Computed values

r2SCAN+rVV10 predicts that AgAlP2S6 (monolayer, CuInP2S6-type) (relaxed from a polar starting point, upward polarization) (remark: not checked against measurements; it has no polar well) has an Ag–S bond length at 6-coordinated Ag of 2.74 Å and an Al–S bond length at 6-coordinated Al of 2.46 Å.